Computed values

Q: What does B2GP-PLYP-D3(BJ)//ωB97X-D3(BJ) give for the gas-phase dissociation Pd(allyl)2 → Pd(allyl) + allyl (remark: not checked against measurements)?
A: The BDE at 0 K is 3.19 eV.

Q: What does CCSD(T)//ωB97X-D3(BJ) give for the gas-phase dissociation RhFCl → RhF + Cl (remark: not checked against measurements)?
A: The BDE at 0 K is 3.56 eV.